{"formula": "SiO2(101) surface (α-cristobalite) bearing 4.9 OH/nm² as single silanols", "case": "reaction O-Ni(C5H5)* + H2 → O-NiH* + CpH (co-reactant's ligand exchange; following O-H* + NiCp2 → O-Ni(C5H5)* + CpH; the grafted Ni is bonded to one O of the surface), surface cell area 1.63 nm²", "xc": "ωB97M-V//r2SCAN+rVV10", "remark": "not checked against measurements", "ΔE_ads before reaction (negative if bound) [eV]": -0.09, "overall reaction energy, from separated reactants to separated products [eV]": 1.37, "reaction energy ΔE, separated reactants → separated products, at the most favorable site found [eV]": 1.31, "energy of the adsorbed products relative to the separated reactants, before desorption [eV]": 0.40, "energy needed to release the adsorbed product into the gas phase [eV]": 0.98}